Computed values

AgZnGaS3 (space group Cm) by LDA → conduction-band effective mass 0.13 m_0
W6Ta (space group C2/m) by r²SCAN → electronic DOS in a window of about ±0.2 eV centered on the Fermi energy 0.340 states/eV per atom